{"compound": "trigonal Ac2 Al2 Ba1 O9 Ti1", "space_group": "#156", "method": "r2SCAN", "formation energy [eV/atom]": -3.5}